Simulation summary

We ran rVV10 on an iron atom occupying an indium lattice site (Fe_In) (3-fold site) in rhombohedral In3 Se4 (No. 166) (1 in 12) and found that its DOS near EF (about ±0.4 eV) is 0.283 states/eV per atom, its near-EF spin polarization is -31.23 %, its net spin magnetisation per cell is 3.887 μB and its maximum atom-resolved spin moment is 3.269 μB.
When a chlorine atom occupying an oxygen lattice site (Cl_O) (next to 2 Ru) in hexagonal Ba3 O9 Ru2 Zr1 (No. 194) (1 in 18) is calculated with r2SCAN+D3(BJ)-ATM, the DOS near EF (about ±0.4 eV) is 0.422 states/eV per atom.
We ran PET-OMat-S+D3(BJ) (machine-learned potential) on a germanium atom occupying an aluminum lattice site (Ge_Al) (site 1 of 3) in trigonal Al3 Ga4 In1 Se8 (No. 156) (1 in 12) and found that its substitution energy E_sub is 1.47 eV.
We ran HSE06 on a (001)-oriented surface of monoclinic Ba2 N3 Nb1 (No. 15) (6.6 Å film) and found that its theoretical smallest direct gap is 2.592 eV.
When monoclinic S4 Ta1 Te2 W2 (No. 8) is calculated with r2SCAN-L (remark: doubtful: it includes the strain energy of another functional's geometry), the E_form is -0.69 eV per atom.
When a zinc atom occupying a copper lattice site (Zn_Cu) (next to 8 Al and 4 Cu) in tetragonal Ag1 Al4 Cu2 (No. 107) (1 in 10) is calculated with HSE06, the DOS near EF (about ±0.4 eV) is 0.286 states/eV per atom.
We ran PET-OMat-S (machine-learned potential) on monoclinic Au4 In1 Sb3 (No. 8) (remark: doubtful: the cell and its end members may not have kept one structure) and found that its AuSb–AuIn mixing energy (P21/m endmembers as reference) is -2.088 meV per atom.
We ran PBEsol on the neutral gallium self-interstitial (Gaᵢ) in tetragonal Ga2 S1 Se2 (No. 109) (50-atom cell) and found that its theoretical widest DOS gap near the Fermi level EF is 1.804 eV and its theoretical occupied-unoccupied gap is 0.000 eV.
We ran HSE06 on orthorhombic Ba2 Bi3 Li1 O12 Sr2 (No. 69) (remark: doubtful: the cell and its end members may not have kept one structure) and found that its LiBa₄Bi₃O₁₂–LiSr₄Bi₃O₁₂ mixing energy (Im3̄m endmembers as reference) is 1.405 meV per atom.
We ran LDA on neutral antisite iridium on the rhodium sublattice (Ir_Rh) in cubic Ir1 Rh6 Sc1 (No. 225) (32-atom cell) and found that its DOS near EF (about ±0.4 eV) is 0.923 states/eV per atom.
We ran optB88-vdW on a potassium atom occupying a strontium lattice site (K_Sr) in orthorhombic H2 O2 Sr1 (No. 62) (1 in 8) and found that its theoretical widest DOS gap near the Fermi level EF is 4.152 eV and its theoretical occupied-unoccupied gap is 0.000 eV.
When orthorhombic Au1 Ca1 Ga1 Zn2 (No. 42) is calculated with WC, the DOS near EF (about ±0.4 eV) is 0.445 states/eV per atom.
When monoclinic As3 B8 P5 (No. 8) is calculated with HSE06, the E_form is -0.33 eV per atom.
We ran r2SCAN+rVV10 on neutral antisite tellurium on the tungsten sublattice (Te_W) (site 1 of 2) in orthorhombic Mo1 Te8 Ti1 W2 (No. 25) (24-atom cell) and found that its DOS near EF (about ±0.4 eV) is 0.537 states/eV per atom.
When a neutral Zr vacancy (site 2 of 2) in Zr4SnC2Sb (P-6m2) (32-atom cell) is calculated with r2SCAN, the avg. 1NN radial relaxation around the defect (+ outward, − inward) is 0.135 Å and the maximum change in position of a host atom is 0.135 Å.
When rhombohedral C1 P3 Se3 Y8 (No. 166) is calculated with LDA, the DOS near EF (about ±0.4 eV) is 0.490 states/eV per atom.
When a neutral Hf-on-Pb antisite in Tl2PbHfS4 (C2/c) (32-atom cell, from the pure elements) is calculated with r2SCAN, the defect formation enthalpy ΔHf is -0.37 eV.
When neutral antisite silver on the hafnium sublattice (Ag_Hf) in tetragonal Ag1 Hf1 Pd2 (No. 123) (32-atom cell) is calculated with HSE06, the DOS near EF (about ±0.4 eV) is 0.270 states/eV per atom.
When MnAg4Au4Cu2 (Cm) is calculated with HISS (remark: doubtful: it includes the strain energy of another functional's geometry), the MnAu₈Cu₂–MnAg₈Cu₂ mixing energy (C2/m endmembers as reference) is -35.64 meV per atom.
We ran HSE06 on Zr substituting for Mg (11-fold site) in Mg9Si5 (P63/m) (1 in 18) and found that its DOS near EF (about ±0.4 eV) is 0.212 states/eV per atom.
We ran HSE06 on a magnesium atom occupying an indium lattice site (Mg_In) in hexagonal In1 Pd2 Sb1 (No. 187) (1 in 8) (remark: doubtful) and found that its substitution energy E_sub is -0.04 eV.
We ran LDA on a neutral Y vacancy in YCoSi (P4/nmm) (24-atom cell) and found that its DOS near EF (about ±0.4 eV) is 0.792 states/eV per atom.
When the (010) surface of Fe2Pt2PdNi (Cm) (5.7 Å film) is calculated with PBEsol+DMFT, the largest long-lived d-shell local moment in the paramagnetic state is 2.969 μB and the maximum instantaneous local moment of a d shell is 3.078 μB.
We ran sX-LDA on a (112̄0)-oriented surface of hexagonal lead selenide (PbSe) (No. 194) (4.2 Å film) and found that its theoretical E_gap is 1.55 eV. In experiments on bulk PbSe (phase not stated), the band gap is 0.26 eV (298 K, direct, at L, optical absorption).